DFT results

PBE predicts that Pt2Pd2Ni2Si3 (Amm2, No. 38) has a mean distance from Ni to its 4 nearest neighbours of 2.583 Å.